At the B2GP-PLYP-D3(BJ)//ωB97X-D3(BJ) level, gaseous Si3H8 (name: trisilane) (remark: not checked against measurements; the ion is at best metastable) shows an adiabatic electron affinity of -0.25 eV and an anion vertical detachment energy of 0.78 eV. At the B2GP-PLYP-D3(BJ)//ωB97X-D3(BJ) level, gaseous SiFCl2I (name: dichlorofluoroiodosilane) (remark: not checked against measurements) shows an adiabatic electron affinity of 1.05 eV and an anion vertical detachment energy of 2.69 eV. According to ωB97M-V//ωB97X-D3(BJ), gaseous GeCl2(NiPr2) (name: dichloro(diisopropylamido)germanium) (remark: not checked against measurements) has an adiabatic electron affinity of 3.10 eV. At the r2SCAN-D4//ωB97X-D3(BJ) level, gaseous AlMe2(NHMe) (name: dimethyl(methylamido)aluminium) (remark: not checked against measurements; the ion is at best metastable) shows an adiabatic electron affinity of -0.15 eV and an anion vertical detachment energy of 0.44 eV. At the ωB97M-V//ωB97X-D3(BJ) level, gaseous TiOI (name: iodooxotitanium) (remark: not checked against measurements) shows an adiabatic electron affinity of 1.53 eV. According to ωB97M-V//ωB97X-D3(BJ), gaseous WBr (name: tungsten monobromide) (remark: not checked against measurements; includes a large, rough spin-orbit shift; a ground state's spin is unsure) has an adiabatic electron affinity of 1.74 eV and an anion vertical detachment energy of 1.80 eV. At the PBE0-D3(BJ)//ωB97X-D3(BJ) level, gaseous Si(CF3)F (name: fluoro(trifluoromethyl)silicon) (remark: this method's mean absolute error is over its lab check's limit) shows an adiabatic electron affinity of 1.51 eV. At the CCSD(T)//ωB97X-D3(BJ) level, gaseous AlMe2F (name: fluorodimethylaluminium) (remark: not checked against measurements; the ion is at best metastable) shows an adiabatic electron affinity of 0.10 eV and an anion vertical detachment energy of 0.90 eV. According to ωB97M-V//ωB97X-D3(BJ), gaseous LaI(OH) (name: hydroxoiodolanthanum) (remark: not checked against measurements) has an adiabatic electron affinity of 1.02 eV. At the CCSD(T)//ωB97X-D3(BJ) level, gaseous RuMe(CO) (name: carbonyl(methyl)ruthenium) (remark: not checked against measurements; a ground state's spin is unsure) shows an adiabatic electron affinity of 1.26 eV and an anion vertical detachment energy of 1.97 eV. At the r2SCAN-D4//ωB97X-D3(BJ) level, gaseous Zn(dmae)2 (name: bis(2-dimethylaminoethoxo)zinc) (remark: not checked against measurements; the ion is at best metastable; a dipole-bound anion wouldn't show in this basis) shows an adiabatic electron affinity of -0.34 eV. According to r2SCAN-D4//ωB97X-D3(BJ), gaseous IrBr (name: iridium monobromide) (remark: not checked against measurements; includes a large, rough spin-orbit shift; a ground state's spin is unsure) has an adiabatic electron affinity of 2.03 eV and an anion vertical detachment energy of 2.25 eV.